Simulation summary

Crystal, Symmetry, Method, Remark, Highest-frequency Γ mode without LO–TO splitting [cm^-1]
orthorhombic Na4AuH3, "Fmmm, No. 69", SevenNet-0 (machine-learned potential), without LO-TO splitting, 651